DFT results

Within r2SCAN, HfZrMoPt in P4mm is found to have a DOS at the Fermi level (SOC included) of 0.65 per eV per atom.